First-principles data

| Formula | Space group | System | Method | Result |
|---|---|---|---|---|
| K₃SbO₄ | P1̄, no. 2 | - | r²SCAN+rVV10 | E_form -1.79 eV per atom |
| GaMg₂AgTe₄ | I4̄2m, no. 121 | - | HSE06 | calculated energy gap 2.18 eV |
| Sn₂KRbO₃ | R3̄m, no. 166 | (0001) surface plane | r2SCAN | ionisation energy 2.81 eV |
| Sn₂Ca₃Se₂S₃ | I4/mmm, no. 139 | (114) surface plane | r²SCAN+rVV10 | surface energy per unit area 0.56 J m-2 |
| RuLiTeO₆ | P3̄1c, no. 163 | - | r2SCAN | volume 11.7 Å³/atom |
| Pd₂K₄GeSi₉S₂₄ | P4/n, no. 85 | - | r2SCAN | bulk modulus B0 16 GPa |
| Hf3Hg2C2 | R-3m | - | SCAN | total magnetic moment per atom 0.00 Bohr magnetons per atom |
| CoY₂Ge₄ | Amm2, no. 38 | - | r2SCAN | bulk modulus B0 92 GPa |
| Mn4GeAs3 | Pm-3m | - | r2SCAN | shear modulus 40 GPa; Young's modulus of elasticity 103 GPa |
| CsY18Au38 | Fmm2 | - | r2SCAN | volume 22.1 Å³/atom |
| TiAlBiCaO₆ | R3, no. 146 | - | r2SCAN | E_form -2.85 eV per atom |
| WCuGdKO₆ | P2₁/m, no. 11 | - | HSE06 | total magnetic moment per atom 0.00 Bohr magnetons per atom |
| GaCu₃ | I4/mmm, no. 139 | - | r2SCAN | volume 12.1 Å³/atom |
| Mg5ZnN4 | Pmmn | - | HSE06 | calculated energy gap 2.06 eV |
| ZrSc₃N | R3̄m, no. 166 | (0001) surface plane | r2SCAN | WF 3.68 eV |
| BiSr₄Li₂AsTe₂ | Pmmn, no. 59 | - | r²SCAN+rVV10 | total magnetic moment per atom 0.00 Bohr magnetons per atom |
| Pd₅TcTi₂ | Pmmm, no. 47 | (111) surface plane | r2SCAN | surface energy per unit area 2.10 J m-2 |
| PbPd₆Mn₃ | P4/mmm, no. 123 | - | r2SCAN | E_form -0.45 eV per atom |
| La2Cu2O5 | Cmcm | - | r²SCAN+U+rVV10 | bulk modulus B0 144 GPa |
| Ti₉AlN₁₂ | C2/m, no. 12 | - | r2SCAN | E_form -1.72 eV per atom |
| CsCdThPSe2 | Cmcm | - | r²SCAN+rVV10 | total magnetic moment per atom 0.00 Bohr magnetons per atom |
| ThTe₂ | P3̄m1, no. 164 | - | HSE06 | calculated energy gap 1.91 eV |
| CdZn₃OHSe₃Cl | P2₁/m, no. 11 | - | HSE06+D3 | E_form -0.95 eV per atom |
| In₄ZnCdLi₄Se₄S₆ | P2₁/m, no. 11 | - | r²SCAN+rVV10 | bulk modulus B0 42 GPa |